Calculated properties

A slab cut parallel to the (100) plane of MoSi$_{2}$ (approx. thickness 8 Å, W instead of the outermost Mo) was studied in DFT-PBE, where its density of states within about 0.2 eV of the Fermi energy equals 0.567 states/eV per atom.

Within DFT (r2SCAN), a Sb-on-Se substitution in tetragonal ordered CdS$_{0.5}$Se$_{0.5}$ (P-4m2) (sublattice concentration 1/8) is found to have an a-axis length of 4.252 angstrom, a c-axis lattice parameter of 6.063 angstrom, an average of the 4 shortest interatomic distances from the doping site of 2.744 angstrom and a relative change in volume per atom of 1.231 %.